Calculated properties

An In atom (neighbours O at 2.08, 2.09, 2.14, 2.17 and 2.24 Å; nearest metal Ga at 3.04 Å) in amorphous InGaZnO4 (cooled at 270 K/ps) (defect-free, quenched sample 8) was studied in r²SCAN ΔSCF (remark: not checked against measurements; a learned potential made the glass), where its ΔEB(In 3d) with respect to the pristine-film In average equals 0.55 eV.